BaCdOS, (11-20)-oriented film, thickness t ≈ 8 Å (ordered-cell indices), Sr substitution at the outermost Ba sites / HISS+SOC / computed VBM–CBM gap 3.74 eV